We ran transition-state theory on PBE0-D3(BJ) on the gas-phase reaction In(NiPr2)3 → In(NHiPr)(NiPr2)2 + propene (remark: not checked against measurements) and found that its log10 k_uni (s⁻¹) in the high-pressure limit at 200 °C is -13.1, its log10 k_uni (s⁻¹) in the high-pressure limit at 300 °C is -8.5 and its log10 k_uni (s⁻¹) in the high-pressure limit at 400 °C is -5.2.
When the gas-phase reaction BiH2(vinyl) → BiH3 + C2H2 is calculated with transition-state theory on CCSD(T)//ωB97M-V (remark: not checked against measurements; a lower saddle may have been missed), the log10 k_uni (s⁻¹) in the high-pressure limit at 200 °C is -16.9, the log10 k_uni (s⁻¹) in the high-pressure limit at 300 °C is -11.5 and the log10 k_uni (s⁻¹) in the high-pressure limit at 400 °C is -7.7.
We ran transition-state theory on ωB97M-V//PBE0-D3(BJ) on the gas-phase reaction Ti(NMe2)3(OMe) → TiH(NMe2)3 + HCHO (remark: not checked against measurements) and found that its log10 k_uni (s⁻¹) in the high-pressure limit at 200 °C is -14.9, its log10 k_uni (s⁻¹) in the high-pressure limit at 300 °C is -10.1 and its log10 k_uni (s⁻¹) in the high-pressure limit at 400 °C is -6.7.
We ran transition-state theory on ωB97M-V//PBE0-D3(BJ) on the gas-phase reaction RhHF2 → RhF + HF (remark: not checked against measurements; unsure, as CCSD(T) disagrees) and found that its log10 k_uni (s⁻¹) in the high-pressure limit at 200 °C is 5.0, its log10 k_uni (s⁻¹) in the high-pressure limit at 300 °C is 6.5 and its log10 k_uni (s⁻¹) in the high-pressure limit at 400 °C is 7.5.
We ran transition-state theory on PBE0-D3(BJ) on the gas-phase reaction SiH3(NEtMe) → SiH2 + HNEtMe (remark: not checked against measurements; the saddle lies below the separated products) and found that its log10 k_uni (s⁻¹) in the high-pressure limit at 200 °C is -15.8, its log10 k_uni (s⁻¹) in the high-pressure limit at 300 °C is -10.7 and its log10 k_uni (s⁻¹) in the high-pressure limit at 400 °C is -7.2.
When the gas-phase reaction Ge(iBu)4 → GeH(iBu)3 + Me2C=CH2 is calculated with transition-state theory on PBE0-D3(BJ) (remark: not checked against measurements), the log10 k_uni (s⁻¹) in the high-pressure limit at 200 °C is -24.1, the log10 k_uni (s⁻¹) in the high-pressure limit at 300 °C is -17.4 and the log10 k_uni (s⁻¹) in the high-pressure limit at 400 °C is -12.7.
When the gas-phase reaction SiH3(NEt2) → SiH4 + EtN=CHMe is calculated with transition-state theory on CCSD(T)//PBE0-D3(BJ) (remark: not checked against measurements), the log10 k_uni (s⁻¹) in the high-pressure limit at 200 °C is -20.7, the log10 k_uni (s⁻¹) in the high-pressure limit at 300 °C is -14.7 and the log10 k_uni (s⁻¹) in the high-pressure limit at 400 °C is -10.5.
We ran transition-state theory on PBE0-D3(BJ) on the gas-phase reaction TiCp(OiPr)3 → TiCp(OH)(OiPr)2 + propene (remark: not checked against measurements) and found that its log10 k_uni (s⁻¹) in the high-pressure limit at 200 °C is -13.6, its log10 k_uni (s⁻¹) in the high-pressure limit at 300 °C is -8.8 and its log10 k_uni (s⁻¹) in the high-pressure limit at 400 °C is -5.5.
We ran transition-state theory on PBE0-D3(BJ) on the gas-phase reaction Si(tBu)Cl3 → SiHCl3 + Me2C=CH2 (remark: not checked against measurements) and found that its log10 k_uni (s⁻¹) in the high-pressure limit at 200 °C is -22.9, its log10 k_uni (s⁻¹) in the high-pressure limit at 300 °C is -16.6 and its log10 k_uni (s⁻¹) in the high-pressure limit at 400 °C is -12.1.
When the gas-phase reaction GeMe3(iPr) → GeHMe3 + propene is calculated with transition-state theory on ωB97M(2)//PBE0-D3(BJ) (remark: not checked against measurements), the log10 k_uni (s⁻¹) in the high-pressure limit at 200 °C is -31.4, the log10 k_uni (s⁻¹) in the high-pressure limit at 300 °C is -23.6 and the log10 k_uni (s⁻¹) in the high-pressure limit at 400 °C is -18.0.
When the gas-phase reaction SbH2(OiPr) → SbH2(OH) + propene is calculated with transition-state theory on CCSD(T)//PBE0-D3(BJ) (remark: not checked against measurements), the log10 k_uni (s⁻¹) in the high-pressure limit at 200 °C is -14.3, the log10 k_uni (s⁻¹) in the high-pressure limit at 300 °C is -9.4 and the log10 k_uni (s⁻¹) in the high-pressure limit at 400 °C is -5.9.
When the gas-phase reaction InMe2(StBu) → InMe2(SH) + Me2C=CH2 is calculated with transition-state theory on ωB97M-V//PBE0-D3(BJ) (remark: not checked against measurements), the log10 k_uni (s⁻¹) in the high-pressure limit at 200 °C is -12.8, the log10 k_uni (s⁻¹) in the high-pressure limit at 300 °C is -7.9 and the log10 k_uni (s⁻¹) in the high-pressure limit at 400 °C is -4.5.
When the gas-phase reaction SbH2(NHMe) → SbH + MeNH2 is calculated with transition-state theory on r²SCAN-D4//PBE0-D3(BJ) (remark: not checked against measurements; the products need a change of spin), the log10 k_uni (s⁻¹) in the high-pressure limit at 200 °C is -5.3, the log10 k_uni (s⁻¹) in the high-pressure limit at 300 °C is -2.0 and the log10 k_uni (s⁻¹) in the high-pressure limit at 400 °C is 0.3.
We ran transition-state theory on PBE0-D3(BJ) on the gas-phase reaction ZnMe(NHEt) → ZnMe(NH2) + C2H4 (remark: not checked against measurements) and found that its log10 k_uni (s⁻¹) in the high-pressure limit at 200 °C is -14.9, its log10 k_uni (s⁻¹) in the high-pressure limit at 300 °C is -9.9 and its log10 k_uni (s⁻¹) in the high-pressure limit at 400 °C is -6.4.
When the gas-phase reaction W(OtBu)6 → W(OH)(OtBu)5 + Me2C=CH2 is calculated with transition-state theory on r²SCAN-D4//ωB97M-V (remark: not checked against measurements), the log10 k_uni (s⁻¹) in the high-pressure limit at 200 °C is -6.5, the log10 k_uni (s⁻¹) in the high-pressure limit at 300 °C is -3.0 and the log10 k_uni (s⁻¹) in the high-pressure limit at 400 °C is -0.6.
When the gas-phase reaction SiH2Me2 → SiHMe + CH4 is calculated with transition-state theory on r²SCAN-D4//PBE0-D3(BJ) (remark: not checked against measurements), the log10 k_uni (s⁻¹) in the high-pressure limit at 200 °C is -18.4, the log10 k_uni (s⁻¹) in the high-pressure limit at 300 °C is -12.7 and the log10 k_uni (s⁻¹) in the high-pressure limit at 400 °C is -8.7.
When the gas-phase reaction InCl2(NEt2) → InCl2(NHEt) + C2H4 is calculated with transition-state theory on PBE0-D3(BJ) (remark: not checked against measurements), the log10 k_uni (s⁻¹) in the high-pressure limit at 200 °C is -14.7, the log10 k_uni (s⁻¹) in the high-pressure limit at 300 °C is -9.8 and the log10 k_uni (s⁻¹) in the high-pressure limit at 400 °C is -6.3.
We ran transition-state theory on PBE0-D3(BJ) on the gas-phase reaction CoHF → Co + HF (remark: not checked against measurements) and found that its log10 k_uni (s⁻¹) in the high-pressure limit at 200 °C is -9.8, its log10 k_uni (s⁻¹) in the high-pressure limit at 300 °C is -5.7 and its log10 k_uni (s⁻¹) in the high-pressure limit at 400 °C is -2.8.
When the gas-phase reaction Ga(NEt2)3 → GaH(NEt2)2 + EtN=CHMe is calculated with transition-state theory on ωB97M(2)//PBE0-D3(BJ) (remark: not checked against measurements), the log10 k_uni (s⁻¹) in the high-pressure limit at 200 °C is -6.0, the log10 k_uni (s⁻¹) in the high-pressure limit at 300 °C is -2.6 and the log10 k_uni (s⁻¹) in the high-pressure limit at 400 °C is -0.3.
We ran transition-state theory on r²SCAN-D4//PBE0-D3(BJ) on the gas-phase reaction La(OMe)3 → LaH(OMe)2 + HCHO (remark: not checked against measurements; the saddle lies below the separated products; a lower saddle may have been missed) and found that its log10 k_uni (s⁻¹) in the high-pressure limit at 200 °C is -12.3, its log10 k_uni (s⁻¹) in the high-pressure limit at 300 °C is -6.9 and its log10 k_uni (s⁻¹) in the high-pressure limit at 400 °C is -3.2.
We ran transition-state theory on ωB97M-V//PBE0-D3(BJ) on the gas-phase reaction AlMe2(NHiPr) → AlMe2(NH2) + propene (remark: not checked against measurements) and found that its log10 k_uni (s⁻¹) in the high-pressure limit at 200 °C is -20.4, its log10 k_uni (s⁻¹) in the high-pressure limit at 300 °C is -14.5 and its log10 k_uni (s⁻¹) in the high-pressure limit at 400 °C is -10.3.
We ran transition-state theory on ωB97M(2)//PBE0-D3(BJ) on the gas-phase reaction Si(iBu)F3 → SiHF3 + Me2C=CH2 (remark: not checked against measurements) and found that its log10 k_uni (s⁻¹) in the high-pressure limit at 200 °C is -21.6, its log10 k_uni (s⁻¹) in the high-pressure limit at 300 °C is -15.5 and its log10 k_uni (s⁻¹) in the high-pressure limit at 400 °C is -11.3.
When the gas-phase reaction Zr(NHEt)(NMe2)3 → ZrH(NMe2)3 + HN=CHMe is calculated with transition-state theory on ωB97M-V//PBE0-D3(BJ) (remark: not checked against measurements; the saddle lies below the separated products), the log10 k_uni (s⁻¹) in the high-pressure limit at 200 °C is -5.3, the log10 k_uni (s⁻¹) in the high-pressure limit at 300 °C is -2.1 and the log10 k_uni (s⁻¹) in the high-pressure limit at 400 °C is 0.1.
When the gas-phase reaction TaCl4(O2CH) → TaHCl4 + CO2 is calculated with transition-state theory on CCSD(T)//PBE0-D3(BJ) (remark: not checked against measurements), the log10 k_uni (s⁻¹) in the high-pressure limit at 200 °C is -3.5, the log10 k_uni (s⁻¹) in the high-pressure limit at 300 °C is -0.5 and the log10 k_uni (s⁻¹) in the high-pressure limit at 400 °C is 1.6.
When the gas-phase reaction GaH2(NMe2) → GaH3 + MeN=CH2 is calculated with transition-state theory on ωB97M-V//PBE0-D3(BJ) (remark: not checked against measurements), the log10 k_uni (s⁻¹) in the high-pressure limit at 200 °C is -4.7, the log10 k_uni (s⁻¹) in the high-pressure limit at 300 °C is -1.5 and the log10 k_uni (s⁻¹) in the high-pressure limit at 400 °C is 0.7.
We ran transition-state theory on ωB97M-V//PBE0-D3(BJ) on the gas-phase reaction Ga(NEtMe)3 → Ga(NHMe)(NEtMe)2 + C2H4 (remark: not checked against measurements) and found that its log10 k_uni (s⁻¹) in the high-pressure limit at 200 °C is -16.8, its log10 k_uni (s⁻¹) in the high-pressure limit at 300 °C is -11.5 and its log10 k_uni (s⁻¹) in the high-pressure limit at 400 °C is -7.8.
We ran transition-state theory on PBE0-D3(BJ) on the gas-phase reaction InH2(vinyl) → InH3 + C2H2 (remark: not checked against measurements) and found that its log10 k_uni (s⁻¹) in the high-pressure limit at 200 °C is -10.7, its log10 k_uni (s⁻¹) in the high-pressure limit at 300 °C is -6.5 and its log10 k_uni (s⁻¹) in the high-pressure limit at 400 °C is -3.5.
We ran transition-state theory on PBE0-D3(BJ) on the gas-phase reaction Bi(OtBu)3 → Bi(OH)(OtBu)2 + Me2C=CH2 (remark: not checked against measurements) and found that its log10 k_uni (s⁻¹) in the high-pressure limit at 200 °C is -11.1, its log10 k_uni (s⁻¹) in the high-pressure limit at 300 °C is -6.7 and its log10 k_uni (s⁻¹) in the high-pressure limit at 400 °C is -3.6.
When the gas-phase reaction GeMe3(nPr) → GeHMe3 + propene is calculated with transition-state theory on ωB97M(2)//PBE0-D3(BJ) (remark: not checked against measurements), the log10 k_uni (s⁻¹) in the high-pressure limit at 200 °C is -29.1, the log10 k_uni (s⁻¹) in the high-pressure limit at 300 °C is -21.6 and the log10 k_uni (s⁻¹) in the high-pressure limit at 400 °C is -16.3.
We ran transition-state theory on CCSD(T)//PBE0-D3(BJ) on the gas-phase reaction Zr(NMe2)3(OiPr) → Zr(NMe2)3(OH) + propene (remark: not checked against measurements) and found that its log10 k_uni (s⁻¹) in the high-pressure limit at 200 °C is -17.3, its log10 k_uni (s⁻¹) in the high-pressure limit at 300 °C is -11.9 and its log10 k_uni (s⁻¹) in the high-pressure limit at 400 °C is -8.1.
When the gas-phase reaction GaMe2(NEt2) → GaMe2(NHEt) + C2H4 is calculated with transition-state theory on PBE0-D3(BJ) (remark: not checked against measurements), the log10 k_uni (s⁻¹) in the high-pressure limit at 200 °C is -17.0, the log10 k_uni (s⁻¹) in the high-pressure limit at 300 °C is -11.6 and the log10 k_uni (s⁻¹) in the high-pressure limit at 400 °C is -7.8.
When the gas-phase reaction MoHCl3(PMe3)2 → MoCl2(PMe3)2 + HCl is calculated with transition-state theory on r²SCAN-D4//PBE0-D3(BJ) (remark: not checked against measurements; the products need a change of spin), the log10 k_uni (s⁻¹) in the high-pressure limit at 200 °C is -7.5, the log10 k_uni (s⁻¹) in the high-pressure limit at 300 °C is -3.8 and the log10 k_uni (s⁻¹) in the high-pressure limit at 400 °C is -1.2.